Simulation summary

| crystal | space group | system | theory | remark | result |
|---|---|---|---|---|---|
| Fe5Al2Si | Fmmm | - | r2SCAN meta-GGA | - | density of states within about 0.4 eV of the Fermi level 0.528 states/eV per atom; largest spin moment on one atom 2.469 μB |
| Ba2Ca4AlPb | P-1 | - | PET-OMat-S (machine-learned potential) | - | volume 40.3 Å³/atom |
| FrK2F3 | P-3m1 | - | DFT (PBEsol) | - | elastic constant C13 20.88 GPa; elastic constant C33 43.41 GPa; elastic constant C44 18.01 GPa; Poisson's ratio (Hill average) 0.279 |
| CoPt2Cu | P4/mmm | (110) surface plane, 7.6 Å thick film | r2SCAN meta-GGA | - | density of states within about 0.2 eV of the Fermi level 0.716 states/eV per atom; spin polarisation near the Fermi level -34.32 %; largest spin moment on one atom 2.292 μB |
| copper (Cu) | Fm-3m | Cr_Cu defect, 1 in every 27 substituted | DFT (PBEsol) | doubtful | spin polarisation near the Fermi level -0.38 % |
| MgLaPdAg | R3m | - | HSE06 hybrid DFT | doubtful: it includes the strain energy of another functional's geometry | energy of formation -0.60 eV/atom |
| Mo3WTe8 | Pm | - | HSE06+D3(BJ) | - | volume 23.3 Å³/atom |
| Ca3Mg2Zn2 | - | (100)-oriented slab, ≈11-Å-thick layer with the outermost Mg substituted by Al, indices in the ordered crystal's lattice basis | DFT (PBEsol) | - | density of states within about 0.2 eV of the Fermi level 0.786 states/eV per atom |
| Sc2RuZn2 | I4/mmm | (110) surface, 6.8 Å film | HISS | doubtful | density of states within about 0.2 eV of the Fermi level 0.343 states/eV per atom |
| VCr8 | I4/mmm | (100) surface plane, 12.7 Å thick film | HSE06 hybrid DFT | doubtful: a missing or small moment may come from starting with too little spin, or none | work function 4.14 eV |
| Ba8Pd3Cu | R-3m | - | vdW-DF3-opt2 | - | density of states within about 0.4 eV of the Fermi level 0.782 states/eV per atom |
| Sc4ZrRu5 | P4/mmm | (110) surface plane, 4.5 Å thick film | v2-sregTM | - | density of states within about 0.2 eV of the Fermi level 0.983 states/eV per atom |
| Hf3Zr3NbN7 | Cm | Cl substituting for N (site 5 of 7), 1 in 21 | r2SCAN meta-GGA | - | lattice constant a 5.607 Å; lattice constant b 3.237 Å; lattice constant c 18.53 Å; mean distance from the doped site to its 6 nearest neighbours 2.572 Å; change in volume per atom 2.552 % |
| LuTlPo2 | R-3m | (11-20) surface plane, 4.4 Å thick film | DFT (PBEsol) | - | surface energy 0.35 J/m2 |
| Hf5Te4 | I4/m | P_Te defect, 1 in every 12 substituted | r2SCAN+D3(BJ)-ATM | - | density of states within about 0.4 eV of the Fermi level 0.569 states/eV per atom |
| Ga2BN3 | Imm2 | (100) surface plane, 7.4 Å thick film | HSE06 hybrid DFT | doubtful: it includes the strain energy of another functional's geometry | surface energy 1.48 J/m2 |
| Pd4NiCuSn2 | Pmmm | Zn substituting for Ni, 1 in 4 | r2SCAN+rVV10 | - | density of states within about 0.4 eV of the Fermi level 0.425 states/eV per atom |
| Ti5Mn4Cu | P4/mmm | (110) surface, 6.3 Å film | r2SCAN meta-GGA | doubtful | theoretical band gap 0.00 eV |
| Cd2Hg4S3Se3 | Cm | - | r2SCAN+rVV10 | doubtful: it includes the strain energy of another functional's geometry | energy of formation -0.39 eV/atom |
| AlB2P2As | I-4m2 | - | DFT (PBEsol) | - | theoretical smallest direct gap 0.556 eV |
| BaMgIn3Ga | P3m1 | - | SOGGA11 | - | volume 30.4 Å³/atom |
| Ti2MnIn | P4/mmm | - | r2SCAN meta-GGA | - | lattice constant a 3.073 Å; lattice constant c 6.743 Å |
| YInGaN3 | P21 | (001) surface, 10.6 Å film | SCAN+rVV10 | doubtful: it includes the strain energy of another functional's geometry | surface energy 1.68 J/m2 |
| rock-salt SnAs | Fm-3m | neutral Sn vacancy, 32-atom cell, Sn-rich | DFT (PBEsol) | doubtful | defect formation energy 1.54 eV |
| Ni3AuC | Pm-3m | N substituting for C, 1 in 7 | PET-OMat-S (machine-learned potential) | - | substitution energy -0.66 eV |
| hexagonal yttrium indium oxide | P63cm | Sb_In defect, 1 in every 6 substituted | r2SCAN meta-GGA | - | lattice constant a 6.319 Å; lattice constant c 12.32 Å; mean distance from the doped site to its 5 nearest neighbours 2.196 Å; change in volume per atom 1.127 % |
| Ba2LaAg6 | - | (10-10) film, about 7 Å thick ({11-20} on the underlying hexagonal axes), with Hg for the outermost Ag | DFT (PBEsol) | doubtful | density of states within about 0.2 eV of the Fermi level 0.911 states/eV per atom |
| SnGeC4Si2 | I-4 | - | revTPSS | doubtful: it includes the strain energy of another functional's geometry | energy of formation 0.09 eV/atom |
| Sn4GeTe5 | I4 | (110) surface plane, 13.9 Å thick film | DFT (PBEsol) | - | surface energy 0.31 J/m2 |
| Nb2TiMoC4 | I-4m2 | Ag_Mo defect, 1 in every 4 substituted | OFR2 | doubtful: it includes the strain energy of another functional's geometry | substitution energy 4.58 eV |
| Mg6Sn2O | P-3m1 | - | r2SCAN meta-GGA | - | density of states within about 0.4 eV of the Fermi level 0.240 states/eV per atom; shear modulus (Hill average) 28.15 GPa; Young's modulus (Hill average) 73.07 GPa; elastic constant C11 110.2 GPa; elastic constant C12 35.42 GPa; elastic constant C13 37.96 GPa |
| CaCr2Se4 | P2/m | V substituting for Cr (site 2 of 2), 1 in 8 | HSE06 hybrid DFT | - | theoretical widest gap near the Fermi level 1.023 eV; theoretical gap between filled and empty levels 1.023 eV; net spin moment of the cell 23 μB; largest spin moment on one atom 3.176 μB |